{"compound": "Na2CeAs2", "space_group": "P-3m1", "method": "r2SCAN+rVV10", "effective mass of electrons [mₑ]": 45.00}
{"compound": "Rb₂HgV₂O₇ (rubidium mercury vanadium oxide)", "space_group": "R-3m, #166", "method": "r²SCAN", "effective mass of electrons [mₑ]": 2.00}
{"compound": "NaGe₂N₃", "space_group": "Cmc2₁, #36", "method": "r²SCAN", "effective mass of electrons [mₑ]": 0.29}
{"compound": "AgSbS", "space_group": "Pnma, #62", "method": "r2SCAN+rVV10", "effective mass of electrons [mₑ]": 0.44}
{"compound": "RuTe₂O₆", "space_group": "P2₁/c, #14", "method": "r²SCAN", "effective mass of electrons [mₑ]": 15.00}
{"compound": "NaTiIO6", "space_group": "P-31c", "method": "r²SCAN", "effective mass of electrons [mₑ]": 1.10}
{"compound": "CaNb₂N₄ (calcium niobium nitride)", "space_group": "Cmcm, #63", "method": "r²SCAN", "effective mass of electrons [mₑ]": 0.62}
{"compound": "Ra₂GdNpO₆ (radium gadolinium neptunium oxide)", "space_group": "Fm-3m, #225", "method": "r²SCAN", "effective mass of electrons [mₑ]": 26.00}
{"compound": "ZnTl₂GeTe₄", "space_group": "I-42m, #121", "method": "r2SCAN+rVV10", "effective mass of electrons [mₑ]": 0.23}
{"compound": "C16H14F2N2O2", "space_group": "P-1", "method": "r2SCAN+rVV10", "effective mass of electrons [mₑ]": 6.70}
{"compound": "RbInZrF₆ (rubidium indium zirconium fluoride)", "space_group": "P-31c, #163", "method": "r²SCAN", "effective mass of electrons [mₑ]": 0.67}
{"compound": "RhBaSbO₆", "space_group": "P312, #149", "method": "r²SCAN", "effective mass of electrons [mₑ]": 32.00}